{"formula": "ordered Ta0.5Nb0.5Co3", "sg": "No. 123", "xc": "PET-OMat-S (machine-learned potential)", "ΔE_f [eV atom⁻¹]": -0.20}